Computed values

Formula, Space group, Case, lab value, Theory, Remark, Result
PtNiCu2, "R3m, no. 160", +1% (10-10) biaxial strain, -, DFT (PBEsol), -, net spin moment 0.10 μB per atom
RbNa3O2, "P6/mmm, no. 191", -, -, PBE+D3, doubtful: it includes the strain energy of another functional's geometry, formation energy from the elements -0.99 eV atom⁻¹
PtGe3S2Se2, "Imm2, no. 44", -, -, optB88-vdW, -, DOS within ~0.2 eV of EF 0.288 states/eV per atom
LiAgClBr, "P4/mmm, no. 123", +1.2% (100) biaxial strain, -, DFT (PBE), -, c lattice constant 5.674 Å; ρ_calc 4.308 g/cc; avg. NN distance rNN 2.796 Å; minimum distance from Li to its nearest neighbors 2.796 Å; longest Li bond length in the first coordination shell 2.837 Å; strain along the (100) plane normal -1.269 %
FeCoPd, "Imm2, no. 44", -, -, EAM (force field), without LO-TO splitting, highest Γ-point phonon frequency 240 1/cm
C, -, 2D sheet, -, BLYP, -, calculated bandgap energy 0.00 eV
In2AlN3, "Imm2, no. 44", -, -, DFT (PBEsol), without LO-TO splitting, highest Γ-point phonon frequency 671 1/cm
Ta2Cr2TiC5, "I4/mmm, no. 139", -, -, DFT (PBEsol), -, DOS within ~0.2 eV of EF 0.542 states/eV per atom; spin polarization near the Fermi level 42.48 %; largest single-site spin moment (m_max) 1.651 Bohr magnetons
Cs2PbSe3, "C2/m, no. 12", pressure: 3 GPa, -, GLLB-SC, -, CBM effective mass 0.63 m_e
RuNbO4, Cmmm, -, -, DFT (PBE), -, cell volume per atom 11.5 Å³ per atom
In2AlP2As, Imm2, on the lattice of In2GaP2As, -, DFT (PBE), -, orientationally averaged effective hole mass (harmonic average) 0.152 m_e
InF3, "Pm-3m, no. 221", -, InF3 (R-3c): band gap = 8.2 eV, GW (G0W0 from PBE), -, calculated bandgap energy 7.18 eV
Cd5STe4, "R3m, no. 160", +0.8% strain applied along the [11-20] axis, -, PET-OMat-S (machine-learned potential), -, energy relative to the unstrained structure 0.240 meV atom⁻¹; σ_uniaxial (tensile > 0) 0.289 GPa
AlCu, "Pmmn, no. 59", -, -, TPSS, -, DOS within ~0.2 eV of EF 0.250 states/eV per atom
V2S3Te, "P3m1, no. 156", constrained to the Mo2S3Te lattice, -, PBE+rVV10L, -, DOS within ~0.2 eV of EF 0.580 states/eV per atom; spin polarization near the Fermi level -50.13 %; largest single-site spin moment (m_max) 0.774 Bohr magnetons
cubic PbTiO3, -, pressure: 5 GPa, "PbTiO3 (P4mm) at ambient pressure: density = 7.9 g/cm³ (single crystal); PbTiO3 (cubic perovskite, Pm-3m) at ambient pressure: a = 3.964 Å (cubic phase)", DFT (PBEsol), -, a-axis length 3.886 Å; ρ_calc 8.576 g/cc; avg. NN distance rNN 2.104 Å; minimum distance from Pb to its nearest neighbors 2.748 Å; longest Pb bond length in the first coordination shell 2.748 Å; (V − V0)/V0 -2.436 %